First-principles data

GFN1-xTB (tight binding) run on Al2 As5 B1 Ga2 in Cm, 53% unlike-species pairs, Cm ordering (remark: doubtful: it includes the strain energy of another functional's geometry) finished: energy relative to the Cm order with 58% unlike pairs = 2.806 meV/atom
HSE06+D3(BJ) run on Ta4Se3S5 in Cm, Cm order with 50% unlike pairs (remark: doubtful: it includes the strain energy of another functional's geometry) finished: energy relative to the Cm order with 58% unlike pairs = 1.940 meV/atom
HISS run on Nb4 S5 Se3 in Cm, 50% unlike-species pairs, Cm ordering (remark: doubtful: it includes the strain energy of another functional's geometry) finished: energy relative to the Cm order with 58% unlike pairs = 2.269 meV/atom
HSE06 run on Li3 Na1 O4 Pt1 in P1, 54% unlike-species pairs, Cm ordering (remark: doubtful: it includes the strain energy of another functional's geometry) finished: energy relative to the Cm order with 58% unlike pairs = 39.74 meV/atom
r2SCAN run on Hg1 Se2 Zn1 in Cm, 54% unlike-species pairs, Cm ordering (remark: doubtful: it includes the strain energy of another functional's geometry) finished: energy relative to the Cm order with 58% unlike pairs = 10.87 meV/atom